Computed values

[r²SCAN+rVV10] ordered Ba0.25Ca0.75Br2 (space group R-3m): m_e* in the ab plane = 0.74 m₀, conduction-band effective mass along c = 1.1 m₀
[r2SCAN] Sr3O2(PO4) (space group Cmc2_1): conduction-band effective mass along c = 1.3 m₀
[r²SCAN+rVV10] SrLaAgS3 (space group Pnma): effective mass of electrons along the crystallographic b axis = 0.58 m₀, conduction-band effective mass along c = 1.4 m₀, a-axis electron effective mass = 1.5 m₀
[r²SCAN+rVV10] weissbergite (TlSbS2) (space group P-1): electron effective mass in a direction tilted 12 degrees from the a axis = 0.35 m₀, m_e* at 16° from the (010) plane normal = 1.3 m₀, conduction-band effective mass at 3° from the normal to the (001) plane = 1.7 m₀